Computed values

According to detailed balance with unit sticking on optB88-vdW//rev-vdW-DF2, cyclo[CH2CH2CH2CH2CH2CH2CH2CH2] adsorbed on Cu(111) (remark: the same calculation in rev-vdW-DF2 missed its lab check on binding energies) has a log10(k_d/s⁻¹) for desorption at 200 °C of 8.3, a log10(k_d/s⁻¹) for desorption at 300 °C of 9.6 and a log10(k_d/s⁻¹) for desorption at 400 °C of 10.5. At the CCSD(T)//ωB97X-D3(BJ) level, the gas-phase dissociative electron attachment e⁻ + MoH2F3 → MoHF3⁻ + H (remark: not checked against measurements) shows an E_th (thermochemical, 0 K) of 0.26 eV. According to rev-vdW-DF2, the elementary step AlBr* → Al* + Br* on the Al-terminated (110) surface of Al₃Ta (remark: the saddle is mainly another motion than the bond's breaking) has an Al-Br bond length in the transition state (breaking bond) of 2.42 Å, a TS imaginary mode frequency with a frozen slab (absolute value) of 26 1/cm, a q_ads(TS), net Bader charge of -0.31 e and an E_ZPE(TS) − E_ZPE(IS) of -0.02 eV. According to LAK on r²SCAN geometries, Ge (Fd-3m) with Bi on 1.56% of the Ge sites (6.8×10²⁰ cm⁻³) (periodic array of neutral dopants, at the undoped r2SCAN lattice, no spin-orbit coupling, conduction band edge taken at L) (remark: not checked against measurements) has a calculated undoped host band gap of 0.754 eV. According to HSE06 hybrid DFT, Ir on In's site in zinc-blende InP (space group F-43m) (net spin 0 μB at charge +2 and 1 μB at charge +1) (remark: such energies were too low in their lab check) has a photon energy of vertical emission on electron capture at charge +2, if radiative of 0.85 eV, a vertical photoionization energy for electron emission from charge state +1 of 1.22 eV, an E_em for hole capture at q = +1 (vertical, if radiative) of 0.13 eV and a vertical valence-band-to-defect transition energy, initial charge +2 of 0.50 eV. According to LAK on r²SCAN geometries, an O atom (bonded to 2 In and 2 Zn at 2.04 to 2.12 Å) in a-In-Zn-O (cation ratio In:Zn = 1:1) (defect-free, melt-quenched sample 1) (remark: such values missed their lab check; a learned potential made the glass) has a NQCC C_Q for ¹⁷O of -1.86 MHz. At the B2GP-PLYP-D3(BJ)//ωB97X-D3(BJ) level, the gas-phase dissociative ionization e⁻ + Hf(OEt)2 → Hf(OEt) + OEt⁺ (rearranged) + 2 e⁻ (remark: not checked against measurements) shows an E_th (thermochemical, 0 K) of 11.58 eV. At the r²SCAN+rVV10 level, the band of the symmetric C-H stretch of CH3 bonded to N (the lower in wavenumber of 2 such; 2 modes per cell) at the reacting site after the step Ge-H* + Hf(NEtMe)4 → Ge-Hf(NEtMe)3* + HNEtMe on H-terminated Ge(100)-(2×1) (one H per dimer atom) (supercell cross-section 1.3 nm²) (remark: the product may have lower forms) shows a d_avg of the bonds involved in the stretching mode of 1.105 Å and a longitudinal Cartesian force constant between the bonded atoms of 26.7 eV/Å². At the B2GP-PLYP-D3(BJ)//ωB97X-D3(BJ) level, the gas-phase dissociation SnH2(NMe2) → SnH2 + NMe2 (remark: not checked against measurements) shows a bond dissociation energy at 0 K of 1.64 eV. According to G0W0 from r²SCAN + r²SCAN relaxation energies, the N interstitial (Nᵢ) in ferroelectric orthorhombic ZrO₂ (remark: a lower state may be missing; the host's gap may be too narrow; not converged with the cell's size; not checked against measurements) has a transition level ε(+3/+1) measured from the VBM of 1.48 eV, a transition level ε(+1/0) measured from the VBM of 2.41 eV and a transition level ε(0/−1) measured from the VBM of 2.80 eV. According to a collision-limit estimate on CCSD(T)//PBE0-D3(BJ), the gas-phase reaction AlH2Me → AlHMe + H (remark: not checked against measurements) has an upper bound on log10(k∞/s⁻¹) at 200 °C of -22.2, an upper bound on log10(k∞/s⁻¹) at 300 °C of -15.3 and an upper bound on log10(k∞/s⁻¹) at 400 °C of -10.5. According to PBEsol on r²SCAN geometries, Ta-site Ti (TiTa) in N1 Ta1 (space group P6̄m2) (remark: not checked against measurements) has a defect formation energy of dissolved Ti, chemical potentials fixed by bulk Ti and bulk Ta of -0.73 eV. According to r2SCAN meta-GGA, F occupying the oxygen site in amorphous 3:1:2 In-Ga-Zn oxide (at an O site originally bonded to Zn at 1.94 Å, Ga at 1.95 Å, Zn at 2.06 Å, In at 2.24 Å, Fermi level at the conduction band minimum, against ½F2 and ½O2) (remark: a learned potential made the glass; not checked against measurements; one site in one model; may include the glass's own relaxation) has a formation energy in charge state +1 of -0.79 eV. According to rev-vdW-DF2, Al(N(CH3)2)2(EtCp) adsorbed on Al-terminated RuAl(100) (remark: this method missed its lab check on binding energies) has a harmonic-oscillator adsorption free energy at 10 Pa, 200 °C of -1.56 eV, a harmonic-oscillator adsorption free energy at 10 Pa, 300 °C of -1.19 eV and a harmonic-oscillator adsorption free energy at 10 Pa, 400 °C of -0.82 eV. According to scalar-relativistic r²SCAN, an isolated pair of neutral Sc and Hf atoms (lowest electronic state found, the interaction energy over the bare nuclei's repulsion) (remark: not checked against measurements) has an interatomic screening function at 0.7 Å separation of 0.0196, an interatomic screening function at 0.8 Å separation of 0.0132 and an interatomic screening function at 0.9 Å separation of 0.00896. According to HSE06 on r²SCAN geometries, Bi dissolved interstitially in a-SiCN:H with 39% H (E_F at midgap) (remark: not checked against measurements; the glass is a bond-switching model) has an energetically favoured charge state of 0.00 e.